Simulation summary

Task: estimate the DFT (r2SCAN) result for a (110)-oriented D03 Fe₃Ga surface (top layer Fe₃Ga, then Fe₃Ga).
Answer: surface energy γ 1.9 J m-2

Task: estimate the DFT (r2SCAN) result for a (310) slab of hafnium zirconium nitride (Hf₄ZrN₅) (space group I4/m, No. 87) (top layer Hf₄ZrN₅, then Hf₄ZrN₅).
Answer: surface energy γ 1.6 J m-2

Q: What does r2SCAN+rVV10 give for a (213̄0) slab of cadmium sulfide (CdS) (space group P6₃mc, No. 186) (top layer CdS, then CdS)?
A: The surface energy γ is 0.7 J m-2.

Q: What does DFT (r2SCAN) give for the (010) surface of Gd2WO6 (space group P212121) (ending in Gd over O)?
A: The surface energy γ is 1.1 J m-2.

Q: What does DFT (r2SCAN) give for a (001) slab of LuGa₂ intermetallic (space group Imma, No. 74) (top layer 2 Ga, then Lu)?
A: The surface energy γ is 1.3 J m-2.

Q: What does DFT (r2SCAN) give for a (112̄0)-oriented ScTiSbO₆ surface (space group P3̄1c, No. 163) (top layer 2 O, then O)?
A: The surface energy γ is 1.3 J m-2.

Task: estimate the DFT (r2SCAN) result for a (100)-oriented ε-Fe₅Al₈ surface (top layer half a plane of Fe, then 2 Al).
Answer: surface energy γ 1.7 J m-2

Q: What does DFT (r2SCAN) give for a (202̄5) slab of strontium platinum oxide (Sr₂Pt₃O₈) (space group R3̄m, No. 166) (top layer Sr, then 4 O)?
A: The surface energy γ is 1.3 J m-2.

Task: estimate the r2SCAN+U result for the (011) surface of Ni3(BO3)2 (space group Pnnm) (ending in O over NiO).
Answer: surface energy γ 0.9 J m-2

Task: estimate the r2SCAN+rVV10 result for a (101) slab of calcium bismuth oxide (Ca₅Bi₃O) (space group I4/mcm, No. 140) (top layer half a plane of Ca, then Bi).
Answer: surface energy γ 0.8 J m-2

Task: estimate the DFT (r2SCAN) result for a (100)-oriented B2 AgF surface (top layer half a plane of F, then Ag).
Answer: surface energy γ 0.5 J m-2

Task: estimate the DFT (r2SCAN) result for a (102̄) slab of scandium indium sulfide (Sc₆InS₃) (space group P2₁/m, No. 11) (top layer S, then Sc).
Answer: surface energy γ 1.0 J m-2